DFT results

crystal, case, method, remark, +2/+1 trap level above the valence band edge of amorphous Al2SiO5 [eV], energy from the +2/+1 transition level up to the amorphous Al2SiO5 CBM [eV]
an N vacancy near the interface of Al2SiO5 on GaN(0001), "1.5 Å into the GaN from interface 1, the Ga face, (0001), of GaN against Al2SiO5, at a site bonded to 4 Ga", hybrid DFT (HSE06), one site in one model; a metastable level; the defect moves or rebonds away from this site; includes a wider rearrangement of the stack; not converged with the cell's size; this method missed its lab check, 2.86, 2.85